DFT results

Compound	Symmetry	Case	Theory	Result
Ti₄AuInN₂	P6̄m2	neutral antisite titanium on the gold sublattice, simulation box of 32 atoms	vdW-DF3-opt1	density of states within about 0.4 eV of the Fermi energy 0.664 states/eV per atom
Cd$_{3}$ZnS$_{3}$Te(010) surface	Cm	4.1 Å thick layer	GGA-PBEsol	EA 3.53 eV